| crystal | symmetry | theory | formation energy from the elements [eV/atom] |
|---|---|---|---|
| Hf4Ta2TlB8Bi | C2/c | DFT-r2SCAN | -0.78 |